Computed values

Task: estimate the rev-vdW-DF2//r2SCAN+rVV10 result for the reaction C5H7O2* + H2 → Hacac + H* at a full inhibitor layer of acetylacetone (enol) (bound by Hacac → C5H7O2* + H*; 2.6 per nm²) on clean C54-TiSi2(001) surface (1.57 nm² surface unit cell) (remark: r2SCAN+rVV10 missed its lab check on layers' densities and losses; the slab has a lower form).
Answer: overall reaction energy, separated reactants to separated products 2.39 eV

Q: What does optB88-vdW//r2SCAN+rVV10 give for the reaction Hf(NMe2)4 → HfC8H24N4(H2)* (in which the surface's O-H bond parts, with what it took from the surface in brackets; Hf(NMe2)4 = tetrakis(dimethylamido)hafnium) at a full inhibitor layer of butylphosphonic acid (bound by BuPO3H2 + OH* → PC4H10O3* + H2O; 1.4 per nm²) on amorphous WO3 with an OH density of 4.1 nm⁻², as a model of native W oxide (1.46 nm² surface unit cell) (remark: not checked against measurements; one patch of a glass that a learned potential made)?
A: The reaction energy from the separated reactants to the adsorbed products is -3.83 eV.

Task: estimate the optB88-vdW//r2SCAN+rVV10 result for the reaction Ru(EtCp)(dmpd) → C14H19Ru* + H* (by C-H scission; Ru(EtCp)(dmpd) = (2,4-dimethylpentadienyl)(ethylcyclopentadienyl)ruthenium) on bare Pt(111) (1.07 nm² cell) (remark: not checked against measurements; its electronic state is in doubt).
Answer: energy of the adsorbed products relative to the separated reactants, with surface annealing -2.35 eV

Task: estimate the RPBE//r2SCAN+rVV10 result for the reaction MoO2Cl2 → MoO2Cl* + Cl* on bare Cu(110) (1.08 nm² cell) (remark: not checked against measurements; a structure isn't fully relaxed).
Answer: energy of the adsorbed products relative to the separated reactants, with surface annealing -0.63 eV

Q: What does HSE06-D3(BJ)//r2SCAN+rVV10 give for the reaction Ru(tmm)(CO)3 → Ru(tmm)(CO)2* + CO (Ru(tmm)(CO)3 = tricarbonyl(trimethylenemethane)ruthenium) on amine-functionalized monoclinic HfO2(001) bearing 3.8 bridging NH2 and 3.8 bridging OH groups per square nanometer (1.06 nm² surface unit cell) (remark: not checked against measurements; the slab has a lower form)?
A: The reaction energy from the separated reactants to the adsorbed products is 0.40 eV, the overall reaction energy, separated reactants to separated products is 0.68 eV, the energy of the separated products relative to the separated reactants, with surface annealing is 0.56 eV and the desorption energy of the gaseous by-product is 0.27 eV.

Q: What does HSE06-D3(BJ)//r2SCAN+rVV10 give for the reaction [C6H6N]* + Ru(EtCp)2 → EtCp* + [C6H6N]Ru(EtCp) (Ru(EtCp)2 = bis(ethylcyclopentadienyl)ruthenium) at a full inhibitor layer of aniline (bound by aniline + OH* → C6H6N* + H2O; 3.3 per nm²), less one molecule per cell, on hydroxylated hexagonal La2O3(0001) (10.0 OH/nm²) (1.20 nm² surface unit cell) (remark: not checked against measurements; the slab has a lower form; the surface has many forms, and lower ones may exist)?
A: The overall reaction energy, separated reactants to separated products is 2.92 eV.

Q: What does r2SCAN+rVV10 give for the reaction Ru(tmm)(CO)3 → Ru(CO)3* + tmm* (Ru(tmm)(CO)3 = tricarbonyl(trimethylenemethane)ruthenium) on Ru(0001) with 1 ML of H in fcc hollow sites (1.01 nm² surface unit cell) (remark: not checked against measurements)?
A: The reaction energy from the separated reactants to the adsorbed products is 0.41 eV.

Q: What does ωB97M-V//r2SCAN+rVV10 give for the reaction O-H* + MoO2(acac)2 → O-MoO(OH)(acac)2* (MoO2(acac)2 = bis(acetylacetonato)dioxomolybdenum) on hydroxylated monoclinic ZrO2(-111), with 4.5 bridging OH per nm² (1.33 nm² cell) (remark: not checked against measurements; other bonds change too)?
A: The energy of the adsorbed products relative to the separated reactants, with surface annealing is -1.98 eV.

Task: estimate the optB88-vdW//r2SCAN+rVV10 result for the reaction C3H9OSi* + H* → C3H10OSi at a full inhibitor layer of (dimethylamino)trimethylsilane (bound by SiMe3(NMe2) + H* → SiC3H9* + C2H7N; 2.3 per nm²) on hydroxylated rutile SnO2(110), with 4.7 terminal OH and 4.7 bridging OH per nm² (1.29 nm² cell) (remark: r2SCAN+rVV10 missed its lab check on layers' densities and losses; sensitive to the slab's thickness).
Answer: reaction energy excluding product desorption 0.29 eV, energy change of reaction, with the gaseous product released from the surface 2.47 eV and desorption energy of the gaseous by-product 2.17 eV

Task: estimate the rev-vdW-DF2//r2SCAN+rVV10 result for the reaction O-H* + Mo(PhEt)2 → O-Mo(PhEt)(PhEt·H)* (Mo(PhEt)2 = bis(ethylbenzene)molybdenum) on 4H-SiC(0001) with 1 ML of OH (one atop each surface Si) (0.98 nm² surface unit cell) (remark: not checked against measurements; on the hexagonally stacked one of this polytype's two terraces; the path runs on past a lower product).
Answer: reaction energy from the separated reactants to the adsorbed products 1.35 eV

Task: estimate the RPBE//r2SCAN+rVV10 result for the reaction Mo(C6H6)2 → Mo(C6H6)* + C6H6* on bare cubic TaN(100), distorted (1.54 nm² cell) (remark: not checked against measurements; a structure isn't fully relaxed; its electronic state is in doubt; the ideal slab's distortion is peculiar to this cell).
Answer: reaction energy from the separated reactants to the adsorbed products -1.13 eV

Q: What does rev-vdW-DF2//r2SCAN+rVV10 give for the reaction Ge-H* + RuO4 → Ge-(RuO4·H)* on hydrogen-passivated Si0.5Ge0.5(100)-(2×1) surface with a single H on every dimer atom (1.22 nm² surface unit cell) (remark: not checked against measurements; one random arrangement of the alloy)?
A: The energy of the adsorbed products relative to the separated reactants, with surface annealing is -2.14 eV.

Q: What does r2SCAN+rVV10 give for the reaction O-H* + Hf(OtBu)4 → O-Hf(OtBu)3* + tBuOH (Hf(OtBu)4 = tetrakis(tert-butoxo)hafnium) on TiN(111), with a full layer of O in the places of the next N, and H on one O in three (1.62 nm² cell) (remark: not checked against measurements)?
A: The overall reaction energy, separated reactants to separated products is -1.58 eV.

Task: estimate the r2SCAN+rVV10 result for the reaction HfCp2Cl2 → Hf(C5H5)2Cl* + Cl* (HfCp2Cl2 = dichlorobis(cyclopentadienyl)hafnium) at a full inhibitor layer of aniline (bound by aniline → C6H6N* + ½ H2; 2.7 per nm²) on pristine W(110) (1.48 nm² surface unit cell) (remark: not checked against measurements).
Answer: reaction energy from the separated reactants to the adsorbed products -0.91 eV

Q: What does optB88-vdW//r2SCAN+rVV10 give for the reaction Mo(MeCp)(CO)2(NO) → O* + C8H7MoNO2* (Mo(MeCp)(CO)2(NO) = dicarbonyl(methylcyclopentadienyl)(nitrosyl)molybdenum) at a full inhibitor layer of aniline (bound by aniline → C6H6N* + ½ H2; 2.6 per nm²) on pristine Mo(110) (1.54 nm² surface unit cell) (remark: not checked against measurements; a spectator ligand has slipped on or left its metal; other bonds change too; the inhibitors move aside, over an unknown barrier)?
A: The reaction energy from the separated reactants to the adsorbed products is -1.43 eV.

Task: estimate the ωB97M-V//r2SCAN+rVV10 result for the reaction Ru(tmm)(CO)3 → Ru(tmm)(CO)2* + CO (Ru(tmm)(CO)3 = tricarbonyl(trimethylenemethane)ruthenium) on Cl/NH-terminated β-Si3N4(0001) (6.0 Cl nm⁻², 6.0 NH nm⁻²) (1.50 nm² surface unit cell) (remark: not checked against measurements).
Answer: reaction energy from the separated reactants to the adsorbed products 0.90 eV, overall reaction energy, separated reactants to separated products 1.02 eV and desorption energy of the gaseous by-product 0.11 eV

Task: estimate the optB88-vdW//r2SCAN+rVV10 result for the reaction RuEt(CO)2* + H2 → RuH(CO)2* + C2H6 on amorphous Al2O3 with 7.2 OH per nm², carrying the product of O-H* + RuCpEt(CO)2 → O-RuEt(CO)2* + CpH (1.11 nm² surface unit cell) (remark: not checked against measurements; one patch of a glass that a learned potential made; the precursor's own reaction is doubtful; the slab has a lower form).
Answer: reaction energy from the separated reactants to the adsorbed products -0.46 eV, overall reaction energy, separated reactants to separated products -0.40 eV and desorption energy of the gaseous by-product 0.06 eV

Q: What does ωB97M-V//r2SCAN+rVV10 give for the reaction [C8H17O3P]H* + MoO2Cl2 → [C8H17O3P]MoO2Cl* + HCl at a full inhibitor layer of octylphosphonic acid (bound by OctPO3H2 + OH* → PC8H18O3* + H2O; 4.1 per nm²) on amorphous SiO2 with 4.1 OH per nm² (1.45 nm² cell) (remark: not checked against measurements; a chelated product may be lower; one patch of a glass that a learned potential made; the slab has a lower form)?
A: The reaction energy from the separated reactants to the adsorbed products is 0.00 eV.

Q: What does optB88-vdW//r2SCAN+rVV10 give for the reaction MoO2Cl2 → MoOCl2* + O* on clean NiSi(010) (Pnma setting, b the shortest axis) (1.13 nm² surface unit cell) (remark: not checked against measurements; other bonds change too; the slab has a lower form)?
A: The reaction energy from the separated reactants to the adsorbed products is -1.96 eV.

Task: estimate the HSE06-D3(BJ)//r2SCAN+rVV10 result for the reaction MoCl5 → MoCl4* + Cl* at a full inhibitor layer of acetic acid (bound by AcOH + OH* → C2H3O2* + H2O; 4.1 per nm²) on Mo native oxide, modeled as a-MoO3 with 4.1 OH/nm² (1.46 nm² surface unit cell) (remark: not checked against measurements; a product has no bond to the surface, and might desorb; a structure isn't fully relaxed; its electronic state is in doubt; may be too low, as electrons probably enter the slab's coarsely sampled conduction band; one patch of a glass that a learned potential made; the reference layer relaxed to a lower form).
Answer: reaction energy from the separated reactants to the adsorbed products -1.37 eV

Q: What does r2SCAN+rVV10 give for the reaction [C6H6N]* + Ru(tmm)(CO)3 → [C6H6N]Ru(tmm)(CO)2* + CO (Ru(tmm)(CO)3 = tricarbonyl(trimethylenemethane)ruthenium) at a full inhibitor layer of aniline (bound by aniline → C6H6N* + H*; 3.6 per nm²), less one molecule per cell, on clean CoSi2(111) whose top three atomic planes are Si, Co and Si, in that order (1.10 nm² surface unit cell) (remark: not checked against measurements)?
A: The reaction energy from the separated reactants to the adsorbed products is -0.39 eV and the overall reaction energy, separated reactants to separated products is 1.36 eV.

Task: estimate the optB88-vdW//r2SCAN+rVV10 result for the reaction Ru(acac)2(CO)2 → C12H13O6Ru* + H* (by C-H scission; Ru(acac)2(CO)2 = bis(acetylacetonato)dicarbonylruthenium) on pristine Co(0001) (1.47 nm² surface unit cell) (remark: not checked against measurements).
Answer: energy of the adsorbed products relative to the separated reactants, with surface annealing -2.04 eV

Task: estimate the r2SCAN+rVV10 result for the reaction [C4H9S]* + HfCl4 → Cl* + [C4H9S]HfCl3 at a full inhibitor layer of butanethiol (bound by BuSH + OH* → C4H9S* + H2O; 5.5 per nm²), less one molecule per cell, on hydroxylated wurtzite ZnO(0001) (5.6 bridging OH/nm²) (1.44 nm² surface unit cell) (remark: not checked against measurements; other bonds change too; the polar slab has an unscreened field).
Answer: overall reaction energy, separated reactants to separated products 1.27 eV

Task: estimate the optB88-vdW//r2SCAN+rVV10 result for the reaction MoO2Cl2 → MoO2Cl* + Cl* at a full inhibitor layer of aniline (bound by aniline → C6H6N* + ½ H2; 4.3 per nm²) on bare (110) face of NiAl (0.92 nm² surface unit cell) (remark: not checked against measurements; other bonds change too; the inhibitors move aside, over an unknown barrier).
Answer: reaction energy from the separated reactants to the adsorbed products -0.02 eV